At the HISS level, the point defect O<sub>i</sub> in polar orthorhombic hafnium oxide (space group Pca2<sub>1</sub>) (total magnetic moment 0 μB for q = 0 and 1 μB for q = -1) (remark: one charge is never the lowest (negative U); this method missed its lab check) shows a (-/0) charge transition level above the VBM of 3.57 eV and a (-/0) charge transition level below the CBM of 3.40 eV.
At the r2SCAN level, the Ge<sub>Si</sub>–Ge<sub>Si</sub> complex in beta-silicon nitride (total magnetic moment 0 μB for q = 0 and 1 μB for q = -1) (remark: one charge is never the lowest (negative U); the pair isn't bound at some charges; this method missed its lab check) shows a (-/0) charge transition level above the VBM of 4.81 eV and a (-/0) charge transition level below the CBM of 0.17 eV.
According to DD-r2SCAN, the Ga<sub>Al</sub>–H<sub>i</sub> complex in α-alumina (space group R-3c) (lowest-energy configuration for each charge state) (remark: not checked against measurements) has a (-/+) charge transition level above the VBM of 6.49 eV, a pressure dependence of the (+1/-1) level above E<sub>V</sub>, d(E<sub>T</sub> − E<sub>V</sub>)/dP of 6 meV/GPa and a ∂(E<sub>CBM</sub> − ε(+1/-1))/∂P of 44 meV/GPa.
According to r2SCAN, B on C's site next to Mg on Si's site in 4H-SiC (space group P63mc) (on the quasi-cubic site of C and the quasi-cubic site of Si, net spin 1 μB at charge +2 and 2 μB at charge +1) (remark: it has rearranged away from the named sites; one charge is never the lowest (negative U); the same atoms are lower as another defect; this method missed its lab check) has a (+/2+) charge transition level above the VBM of 1.13 eV and a (+/2+) charge transition level below the CBM of 1.47 eV.
According to r2SCAN with HSE06 band edges, the point defect Re<sub>Zr</sub> in monoclinic zirconia (remark: spin-orbit coupling matters here, and is left out; less sure for a partly filled d or f shell; the host's gap may be too narrow) has a (3-/-) charge transition level above the VBM of 4.61 eV and a (3-/-) charge transition level below the CBM of 0.60 eV.
According to HSE06, the N<sub>O</sub>–V<sub>O</sub> complex in rhombohedral lanthanum aluminate (lowest-energy configuration for each charge state) (remark: not checked against measurements) has a (-/0) charge transition level above the VBM of 4.10 eV.
According to HSE06, the point defect V<sub>B</sub> in h-boron nitride (space group P6<sub>3</sub>/mmc) (total magnetic moment 2 μB for q = -1 and 1 μB for q = -2) has a (2-/-) charge transition level above the VBM of 3.88 eV and a (2-/-) charge transition level below the CBM of 1.67 eV.